Q: What does r2SCAN give for Zn₃Be₂Se₃TeS (space group Cm, #8)?
A: The CBM effective mass is 0.19 m0.

Q: What does PBEsol give for RbNaAg2Te2 (space group P-3m1)?
A: The CBM effective mass is 0.06 m0.

Task: estimate the HSE06 result for CuHg2AlS4 (space group I-4).
Answer: CBM effective mass 0.16 m0

Q: What does r2SCAN+D3(BJ) give for Zn₃BeO₄ (space group P4̄m2, #115)?
A: The CBM effective mass is 0.28 m0.

Q: What does r2SCAN+rVV10 give for Al4CS2O2 (space group Cmc21)?
A: The CBM effective mass is 0.35 m0.

Q: What does r2SCAN+D4 give for Lu₃LaS₄F₄ (space group Imm2, #44)?
A: The CBM effective mass is 0.43 m0.

Q: What does WC give for K2SCl4 (space group I4/mmm) (remark: doubtful)?
A: The CBM effective mass is 0.82 m0.

Q: What does HSE06 give for InLiSeS (space group I2₁2₁2₁, #24)?
A: The CBM effective mass is 0.27 m0.

Q: What does mBEEF give for SrKSb (space group P6₃/mmc, #194)?
A: The CBM effective mass is 0.36 m0.

Q: What does TASK give for AsSeBr (space group P21/m)?
A: The CBM effective mass is 0.58 m0.

Q: What does OFR2 give for ZnRb₂SiTe₄ (space group I4̄2m, #121)?
A: The CBM effective mass is 0.37 m0.

Q: What does r2SCAN-L give for Mg2CdZnO4 (space group R3m)?
A: The CBM effective mass is 0.29 m0.

Q: What does r2SCAN+SOC give for HgLi₂SiS₂Se₂ (space group Fmm2, #42)?
A: The CBM effective mass is 0.23 m0.

Task: estimate the PBEsol result for CdAg₂SiSe₂Te₂ (space group C2, #5).
Answer: CBM effective mass 0.06 m0

Task: estimate the r2SCAN result for zinc gallate (ZnGa₂O₄) (space group Imma, #74).
Answer: CBM effective mass 0.25 m0

Task: estimate the rVV10 result for ZnSiSe₃ (space group R3̄, #148).
Answer: CBM effective mass 0.06 m0

Task: estimate the r2SCAN+D3(BJ)-ATM result for Rb4AgH5 (space group R-3m).
Answer: CBM effective mass 0.52 m0

Q: What does LDA give for SrBaPF (space group P4/nmm, #129)?
A: The CBM effective mass is 0.71 m0.

Task: estimate the PBEsol result for Al₂BaSe₄ (space group I4/m, #87).
Answer: CBM effective mass 0.47 m0

Task: estimate the MS1 result for PbBaF₄ (space group P4/mmm, #123).
Answer: CBM effective mass 0.54 m0

Task: estimate the r2SCAN result for GaInCu₂O₄ (space group Pnnm, #58).
Answer: CBM effective mass 0.49 m0

Q: What does PBEsol give for Pb₂HfGeO₈ (space group Immm, #71) (remark: doubtful: the gap is so narrow that the bands may be inverted)?
A: The CBM effective mass is 0.17 m0.

Q: What does TASK give for Ge₃S₅Se (space group Cm, #8) (remark: doubtful)?
A: The CBM effective mass is 0.38 m0.

Q: What does PBEsol give for ZrGa₂ZnN₄ (space group I4̄, #82)?
A: The CBM effective mass is 0.40 m0.

Q: What does LDA give for LuMgNO (space group P4/mmm, #123)?
A: The CBM effective mass is 0.14 m0.

Q: What does r2SCAN-L give for PCl3 (space group P-1)?
A: The CBM effective mass is 1.06 m0.

Task: estimate the vdW-DF3-opt2 result for YCd₂SbO₆ (space group R3, #146).
Answer: CBM effective mass 0.28 m0

Task: estimate the r2SCAN result for AlLiRbCsH₆ (space group P3m1, #156).
Answer: CBM effective mass 0.45 m0

Task: estimate the LDA result for Zn₃Cd₂SSe₄ (space group R3m, #160).
Answer: CBM effective mass 0.06 m0

Q: What does r2SCAN+D3(BJ) give for V₂ZrSrO₈ (space group P3̄m1, #164)?
A: The CBM effective mass is 1.16 m0.

Q: What does vdW-DF-cx give for Na₄HCl₂Br (space group P2/m, #10)?
A: The CBM effective mass is 0.57 m0.

Q: What does r2SCAN give for Ga₂BeSiN₄ (space group I4̄2m, #121)?
A: The CBM effective mass is 0.34 m0.